formula & symmetry & case & theory & remark & result \\
\hline
Lu2Au2Sn & P4/mbm & (201) surface & the study of adsorption in HSE06+D4 (starting from r2SCAN's structures) & - & H adsorption energy (HSE06+D4) -0.59 eV; N adsorption energy (HSE06+D4) -0.75 eV; HSE06-D4 adsorption energy of H relative to that of N 0.16 eV \\
hexagonal GST-147(0001) & - & - & the study of adsorption in HSE06+D4 (starting from r2SCAN+rVV10's structures) & at this coverage & H adsorption energy (HSE06+D4) 0.65 eV \\